Q: What does PBEsol ΔSCF on HSE06 geometries give for an O atom (bonded to 2 Si at 1.62 to 1.69 Å with an angle of 141°; 3.4 Å from the defect's centre; 1.0 Å into the amorphous SiO2 from the Si0.5Ge0.5/SiO2 interface at the channel's upper face) at a Si dangling bond (backed by two Si and one Ge) (charge -1; 0.2 Å into the Si0.5Ge0.5 from the Si0.5Ge0.5/SiO2 interface at the channel's upper face) in a stack of HfO2/SiO2 on Si0.5Ge0.5(001) pseudomorphically strained to Si (remark: atoms' shifts narrowly missed their lab check; one small model of the interface; the alloy is an ordered stand-in)?
A: The change in the same atom's O 1s binding energy on introducing the defect is -0.41 eV, the O 1s initial-state shift referenced to the same atom without the defect is -0.43 eV and the final-state contribution to the O 1s core-level shift relative to the same atom without the defect is 0.02 eV.

Task: estimate the r2SCAN+rVV10+SOC result for substitutional defect As_W in an unsupported 2H-WSe2 sheet one monolayer thick (remark: such values missed their lab check).
Answer: charge-state transition level (+/0) referenced to the VBM -0.16 eV, charge-state transition level (+/0) under the CBM 1.57 eV, ε(+1/0) vs. vacuum -5.25 eV, charge-state transition level (0/-) referenced to the VBM 0.72 eV, charge-state transition level (0/-) under the CBM 0.70 eV and ε(0/-1) vs. vacuum -4.37 eV

Task: estimate the HSE06//r2SCAN+rVV10 result for the removal of one surface atom as SiF4(g) on rearranged OH-terminated amorphous SiO2 after adsorption of 5.5 HF/nm² (1.45 nm² slab cell) (remark: not checked against measurements; a rebuilt layer, which a real surface needn't reach; an upper bound; one patch of a glass that a learned potential made).
Answer: ΔE_removal at the most favorable site found, with any ligands drawn from the surface 2.05 eV

Q: What does HSEsol give for the vacancy–Al complex (V_{Si}–Al_{Si}) in silicon-I (lowest formation energy configuration for each q) (remark: the spin is unsure)?
A: The relaxation volume for q = -1, EF at the VBM is -21.7 Å3, the relaxation volume in charge state -1 with the Fermi level at the conduction band minimum is -19.0 Å3, the slope of defect formation energy vs. (001) biaxial tensile strain, charge state -1, Fermi level at VBM is 169 meV/%, the strain derivative of the defect formation energy for uniaxial stress along [110] (tensile strain positive), charge state -1, EF at the VBM, minimum over defect orientations is 18 meV/% and the formation energy change per unit tensile strain under [110] uniaxial stress, highest value over orientations, q = -1, EF at the valence band maximum is 139 meV/%.